Computed values

| formula | symmetry | system | method | electron affinity χ [eV] |
|---|---|---|---|---|
| PbCdTe₂ | R-3m, no. 166 | (11-20) slab, 11.2 Å film | r2SCAN+rVV10 | 4.54 |
| Cs₂YAgF₆ | Fm-3m, no. 225 | (110) slab, 10.0 Å film | r²SCAN | 2.92 |